Q: What does LDA give for Al4MgCa [No. 216]?
A: The formation enthalpy is -0.18 eV/atom.

Task: estimate the HSE result for In2Ba2O5 [No. 12].
Answer: formation enthalpy -2.10 eV/atom

Task: estimate the optB86b-vdW result for a sheet of LaAuSTe [R-3m] (1 layer) (remark: doubtful: it includes the strain energy of another functional's geometry).
Answer: formation enthalpy -1.22 eV/atom

Task: estimate the BEEF-vdW result for ordered Pt2Ge0.2Si0.8 [No. 12].
Answer: formation enthalpy -0.60 eV/atom

Task: estimate the HSE result for Cu2Ag3Au2 [No. 65] (remark: doubtful: it includes the strain energy of another functional's geometry).
Answer: formation enthalpy -0.03 eV/atom

Task: estimate the PET-OMat-S (machine-learned potential) result for Al4CuNiWRu [No. 42].
Answer: formation enthalpy -0.35 eV/atom

Q: What does r²SCAN give for InV3O6 [No. 146]?
A: The formation enthalpy is -2.43 eV/atom.

Q: What does HSE give for CuIr [No. 12] (remark: doubtful: it includes the strain energy of another functional's geometry)?
A: The formation enthalpy is 0.20 eV/atom.

Task: estimate the SevenNet-l3i5 (machine-learned potential) result for Pd4ZrHf2Si4 [No. 71].
Answer: formation enthalpy -0.87 eV/atom

Q: What does rMS-RPBEl give for Tl2Pd3SeS [No. 160]?
A: The formation enthalpy is -0.31 eV/atom.

Task: estimate the rVV10 result for Fe3GaAl [R-3m] (remark: doubtful: it includes the strain energy of another functional's geometry).
Answer: formation enthalpy -0.11 eV/atom

Task: estimate the HSE result for Cu2Ag3Co [No. 12] (remark: doubtful: it includes the strain energy of another functional's geometry).
Answer: formation enthalpy 0.12 eV/atom

Task: estimate the optPBE-vdW result for Sn2Zn2LaMg2 [No. 166] (remark: doubtful: it includes the strain energy of another functional's geometry).
Answer: formation enthalpy -0.30 eV/atom

Q: What does GGA-PBEsol give for Zn3S2Te [No. 44]?
A: The formation enthalpy is -0.65 eV/atom.

Q: What does HSE give for Ru2LaB2 [No. 70] (remark: doubtful: it includes the strain energy of another functional's geometry)?
A: The formation enthalpy is -0.64 eV/atom.

Task: estimate the MS2 result for a 2D sheet of V3Ga2InC3Ge3 (remark: doubtful: it includes the strain energy of another functional's geometry).
Answer: formation enthalpy 0.33 eV/atom

Task: estimate the r²SCAN result for Ir5Ta4 [No. 139] (remark: doubtful: the cell's symmetry or starting geometry may have kept it from a lower structure).
Answer: formation enthalpy -0.64 eV/atom

Q: What does GGA-PBEsol give for Al2SSe2 [Imm2]?
A: The formation enthalpy is -0.88 eV/atom.

Q: What does LDA give for Ag5Pt3 [No. 65] (remark: doubtful: it includes the strain energy of another functional's geometry)?
A: The formation enthalpy is 0.06 eV/atom.

Q: What does r²SCAN give for Zr2I5Br [Amm2] (remark: doubtful: it includes the strain energy of another functional's geometry)?
A: The formation enthalpy is -1.39 eV/atom.

Q: What does rev-vdW-DF2 give for Mo4TaSe10 [No. 1] (remark: doubtful: it includes the strain energy of another functional's geometry)?
A: The formation enthalpy is -0.68 eV/atom.

Task: estimate the r²SCAN result for CrWB [No. 62].
Answer: formation enthalpy -0.29 eV/atom

Task: estimate the HSE result for Cu4Ca3Si2 [No. 12] (remark: doubtful: it includes the strain energy of another functional's geometry).
Answer: formation enthalpy -0.25 eV/atom

Task: estimate the r²SCAN result for Co6Nb5Ti [No. 71].
Answer: formation enthalpy -0.08 eV/atom